compound & space group & method & result \\
\hline
C10H9Cl2N3Zn & P-1 & r2SCAN+rVV10 & hole mass (at 16° from [1−10]) 4.5 m_e; hole mass (at 21° from a) 7.5 m_e; hole mass (at 2° from the normal to the ab plane) 44 m_e \\
Eu2BN2I & P2_1/m & r²SCAN & hole mass (along b) 22 m_e; hole mass (at 8° from a) 40 m_e \\
Na3CeU2Se6 & C2/m & r2SCAN+rVV10 & hole mass (along a) 2.0 m_e; hole mass (along b) 2.1 m_e; hole mass (normal to the ab plane) 37 m_e \\
CaLaMnNbO6 & Pc & r2SCAN+U & hole mass (at 10° from the normal to the bc plane) 5.2 m_e \\
Ba2ZrS4 & I4/mmm & r2SCAN+rVV10 & hole mass (in the ab plane) 1.7 m_e; hole mass (along c) 0.56 m_e \\
SrMo3O6(PO4)2 & P2_1/m & r2SCAN+U & hole mass (along b) 2.1 m_e \\
KPrTe4 & P4/nbm & r2SCAN+rVV10 & hole mass (in the ab plane) 0.26 m_e; hole mass (along c) 14 m_e \\
SnGeO3 & P2_1/c & r2SCAN+rVV10 & hole mass (at 11° from c) 0.70 m_e; hole mass (along b) 2.2 m_e; hole mass (at 11° from the normal to the bc plane) 4.8 m_e \\
AcPuO5 & Immm & r²SCAN & hole mass (along c) 0.87 m_e; hole mass (along a) 4.1 m_e; hole mass (along b) 8.7 m_e \\
Na4GaCl5 & C2/m & r²SCAN & hole mass (at 8° from the normal to the ab plane) 2.5 m_e; hole mass (along b) 2.7 m_e; hole mass (at 8° from a) 7.4 m_e \\
FeV2(PO4)3 & P-1 & r2SCAN+U & hole mass (at 20° from c) 2.6 m_e; hole mass (at 12° from [10−1]) 5.8 m_e; hole mass (at 5° from the normal to the ac plane) 20 m_e \\
Zn5TeSe4 & I-4m2 & r²SCAN & hole mass (in the ab plane) 0.45 m_e; hole mass (along c) 1.9 m_e \\
C13H16N4O7 & P-1 & r2SCAN+rVV10 & hole mass (at 2° from a) 5.7 m_e; hole mass (at 7° from the normal to the ac plane) 32 m_e \\
TlHg6Se4Br5 & I4/m & r2SCAN+rVV10 & hole mass (in the ab plane) 1.5 m_e; hole mass (along c) 1.2 m_e \\
K2UO2(C2O4)(SO4)·3H2O & P-1 & r2SCAN+U & hole mass (at 6° from a) 5.1 m_e; hole mass (at 6° from the normal to the ac plane) 38 m_e \\
Pb4LaSb3O13 & R3m & r²SCAN & hole mass (in the ab plane) 9.7 m_e \\
CsTlAsH & P3m1 & r2SCAN+rVV10 & hole mass (in the ab plane) 0.75 m_e; hole mass (along c) 1.5 m_e \\
BiCo3O8 & C2/m & r2SCAN+U & hole mass (normal to the bc plane) 2.1 m_e; hole mass (along c) 2.7 m_e; hole mass (along b) 4.0 m_e \\
CsSc5S8 & C2/m & r²SCAN & hole mass (at 4° from a) 0.43 m_e; hole mass (along b) 0.75 m_e; hole mass (at 4° from the normal to the ab plane) 6.1 m_e \\
Na3In2CrO6 & C2/m & r2SCAN+U & hole mass (along b) 2.9 m_e; hole mass (at 4° from a) 7.6 m_e \\
Sc(TeO3)F & Pnna & r²SCAN & hole mass (along a) 1.1 m_e; hole mass (along c) 3.8 m_e \\
Pb5SnSe6 & C2/m & r2SCAN+rVV10 & hole mass (at 8° from c) 0.12 m_e; hole mass (along b) 0.13 m_e; hole mass (at 8° from the normal to the bc plane) 0.14 m_e \\
Ra3TeSe2 & P-3m1 & r2SCAN+rVV10 & hole mass (in the ab plane) 1.1 m_e; hole mass (along c) 2.3 m_e \\
SrNi2Te3O8Cl2 & P21/c & r2SCAN+U+rVV10 & hole mass (at 23° from the normal to the bc plane) 4.2 m_e; hole mass (along b) 6.1 m_e; hole mass (at 6° from [10−1]) 8.0 m_e \\